Simulation summary

Crystal  System  Functional  Remark  Infrared intensity (per cell, field normal to the surface) [km/mol]
a-SiO₂ (4.1 OH/nm²)  band of the C-H stretch of CH bonded to two C and Ru (4 modes per cell) at the reacting site before the step O-H* + O-Ru(EtCp)* → (O)2Ru* + EtCpH (earlier: Ru(EtCp)(dmpd) binds at O-H and loses dmpd as Hdmpd; dmpd = 2,4-dimethylpentadienyl), computational cell 1.5 nm² in area  r2SCAN+rVV10  not checked against measurements; one small patch, and a learned potential made the glass  4.8